{"formula": "ordered W₀.₅Mo₀.₅Te₂", "sg": "Pmn2₁, No. 31", "case": "2D form, 2L", "xc": "rev-vdW-DF2", "DOS within ~0.2 eV of E_F [states/eV per atom]": 0.191}